monoclinic Rb2Pb2Te2Se [C2/m, #12] / r2SCAN+rVV10 / Bader partial charge averaged over Rb sites 0.80 e / Bader partial charge averaged over Pb sites 0.69 e / Bader partial charge averaged over Te sites -0.92 e / Bader partial charge averaged over Se sites -1.15 e
monoclinic Ba2Mn3(SeO3)6 [P21/c, #14] / r2SCAN+U / Bader partial charge averaged over Ba sites 1.70 e / Bader partial charge averaged over Mn sites 1.78 e / Bader partial charge averaged over Se sites 2.06 e / Bader partial charge averaged over O sites -1.17 e
monoclinic NaSeO2Cl [P21/m, #11] / r²SCAN / Bader partial charge averaged over Na sites 0.89 e / Bader partial charge averaged over Se sites 2.04 e / Bader partial charge averaged over Cl sites -0.78 e / Bader partial charge averaged over O sites -1.07 e
cubic barium calcium fluoride (BaCa2F) [Fd-3m, #227] / r2SCAN+rVV10 / Bader partial charge averaged over Ba sites 0.81 e / Bader partial charge averaged over Ca sites 0.10 e / Bader partial charge averaged over F sites -1.00 e
hexagonal Ti-Au-Al compound TiAuAl [P63/mmc, #194] / r²SCAN / Bader partial charge averaged over Ti sites 1.29 e / Bader partial charge averaged over Au sites -2.82 e / Bader partial charge averaged over Al sites 1.53 e
orthorhombic Ba2BiGeS5 [Cmc21, #36] / r2SCAN+rVV10 / Bader partial charge averaged over Ba sites 1.50 e / Bader partial charge averaged over Bi sites 1.33 e / Bader partial charge averaged over Ge sites 1.05 e / Bader partial charge averaged over S sites -1.08 e
orthorhombic In-Ga-Sn compound InGa6Sn [Amm2, #38] / r²SCAN / Bader partial charge averaged over In sites 0.24 e / Bader partial charge averaged over Ga sites -0.06 e / Bader partial charge averaged over Sn sites 0.12 e
tetragonal lanthanum rhodium gallium germanide (La2Rh3GaGe4) [P-4m2, #115] / r²SCAN / Bader partial charge averaged over La sites 1.57 e / Bader partial charge averaged over Rh sites -0.89 e / Bader partial charge averaged over Ga sites 0.11 e / Bader partial charge averaged over Ge sites -0.14 e
monoclinic gold aluminum telluride (Au2AlTe3) [Cc, #9] / r2SCAN+rVV10 / Bader partial charge averaged over Au sites -0.25 e / Bader partial charge averaged over Al sites 1.92 e / Bader partial charge averaged over Te sites -0.48 e
tetragonal La-Mg-Ag compound LaMg2Ag3 [P4/mmm, #123] / r²SCAN / Bader partial charge averaged over La sites 1.09 e / Bader partial charge averaged over Mg sites 1.54 e / Bader partial charge averaged over Ag sites -1.39 e
Ba2Cu5Zn12 [R-3m] / r²SCAN / Bader partial charge averaged over Ba sites 1.08 e / Bader partial charge averaged over Cu sites -0.23 e / Bader partial charge averaged over Zn sites -0.08 e
monoclinic Y6C3Se2 [C2/m, #12] / r²SCAN / Bader partial charge averaged over Y sites 1.70 e / Bader partial charge averaged over C sites -2.38 e / Bader partial charge averaged over Se sites -1.53 e
AuCl5 [Cmcm] / r2SCAN+rVV10 / Bader partial charge averaged over Au sites 0.87 e / Bader partial charge averaged over Cl sites -0.17 e
rhombohedral Y-Ru-Zn compound Y2Ru2Zn15 [R-3m, #166] / r²SCAN / Bader partial charge averaged over Y sites 1.66 e / Bader partial charge averaged over Ru sites -0.62 e / Bader partial charge averaged over Zn sites -0.14 e
Ba2FeSe3 [Pnma] / r2SCAN+rVV10 / Bader partial charge averaged over Ba sites 1.44 e / Bader partial charge averaged over Fe sites 0.86 e / Bader partial charge averaged over Se sites -1.24 e
C10H12MnN2O8S2 [P21/c] / r2SCAN+rVV10 / Bader partial charge averaged over N sites -1.35 e / Bader partial charge averaged over H sites 0.29 e / Bader partial charge averaged over Mn sites 1.59 e / Bader partial charge averaged over C sites 0.18 e / Bader partial charge averaged over O sites -1.38 e / Bader partial charge averaged over S sites 3.42 e
hexagonal Mg-Zr-Au-Ga compound MgZrAu2Ga2 [P-6m2, #187] / r²SCAN / Bader partial charge averaged over Mg sites 1.62 e / Bader partial charge averaged over Zr sites 1.57 e / Bader partial charge averaged over Au sites -1.45 e / Bader partial charge averaged over Ga sites -0.14 e
triclinic La4V5Si4O22 [P-1, #2] / r2SCAN+U / Bader partial charge averaged over La sites 2.23 e / Bader partial charge averaged over V sites 2.02 e / Bader partial charge averaged over Si sites 3.33 e / Bader partial charge averaged over O sites -1.47 e
cubic Ti-Co-Pt-Al compound TiCoPtAl [F-43m, #216] / r²SCAN / Bader partial charge averaged over Ti sites 1.50 e / Bader partial charge averaged over Co sites -0.57 e / Bader partial charge averaged over Pt sites -2.78 e / Bader partial charge averaged over Al sites 1.85 e
triclinic silver cobalt fluoride (AgCoF6) [P-1, #2] / r2SCAN+U+rVV10 / Bader partial charge averaged over Ag sites 1.58 e / Bader partial charge averaged over Co sites 1.99 e / Bader partial charge averaged over F sites -0.60 e
BaMg2RhGa [P4/mmm] / r²SCAN / Bader partial charge averaged over Ba sites 1.04 e / Bader partial charge averaged over Mg sites 1.25 e / Bader partial charge averaged over Rh sites -3.26 e / Bader partial charge averaged over Ga sites -0.28 e
InAl2B28 [P1] / r²SCAN / Bader partial charge averaged over In sites 1.21 e / Bader partial charge averaged over Al sites 2.39 e / Bader partial charge averaged over B sites -0.21 e
orthorhombic Nd-Ag-Sn compound Nd3Ag4Sn4 [Immm, #71] / r²SCAN / Bader partial charge averaged over Nd sites 1.49 e / Bader partial charge averaged over Ag sites -0.47 e / Bader partial charge averaged over Sn sites -0.64 e
trigonal cesium lead manganese bromide (Cs2PbMnBr6) [P-3m1, #164] / r2SCAN+U+rVV10 / Bader partial charge averaged over Cs sites 0.87 e / Bader partial charge averaged over Pb sites 1.15 e / Bader partial charge averaged over Mn sites 1.34 e / Bader partial charge averaged over Br sites -0.70 e
AgAlSe2 [P3m1] / r²SCAN / Bader partial charge averaged over Ag sites 0.37 e / Bader partial charge averaged over Al sites 2.22 e / Bader partial charge averaged over Se sites -1.29 e
monoclinic rubidium lithium gadolinium sulfide (Rb2Li4Gd4S9) [C2/m, #12] / r²SCAN / Bader partial charge averaged over Rb sites 0.82 e / Bader partial charge averaged over Li sites 0.88 e / Bader partial charge averaged over Gd sites 1.93 e / Bader partial charge averaged over S sites -1.43 e
tetragonal Sr-Ag-Ga compound SrAgGa3 [I4mm, #107] / r²SCAN / Bader partial charge averaged over Sr sites 1.39 e / Bader partial charge averaged over Ag sites -0.73 e / Bader partial charge averaged over Ga sites -0.22 e
tetragonal Ru-Ir compound RuIr5 [P4/mmm, #123] / r²SCAN / Bader partial charge averaged over Ru sites 0.29 e / Bader partial charge averaged over Ir sites -0.06 e
orthorhombic Ag-Au-Ga compound Ag4Au3Ga [Immm, #71] / r²SCAN / Bader partial charge averaged over Ag sites 0.11 e / Bader partial charge averaged over Au sites -0.32 e / Bader partial charge averaged over Ga sites 0.51 e
orthorhombic Nb-Rh-Zn compound NbRhZn2 [Pmmn, #59] / r²SCAN / Bader partial charge averaged over Nb sites 1.18 e / Bader partial charge averaged over Rh sites -1.11 e / Bader partial charge averaged over Zn sites -0.03 e
monoclinic In2Te3 (diindium tritelluride) [Cm, #8] / r2SCAN+rVV10 / Bader partial charge averaged over In sites 0.85 e / Bader partial charge averaged over Te sites -0.57 e
rhombohedral sodium lithium tin bromide (Na2LiSnBr6) [R3, #146] / r2SCAN+rVV10 / Bader partial charge averaged over Na sites 0.87 e / Bader partial charge averaged over Li sites 0.91 e / Bader partial charge averaged over Sn sites 1.43 e / Bader partial charge averaged over Br sites -0.68 e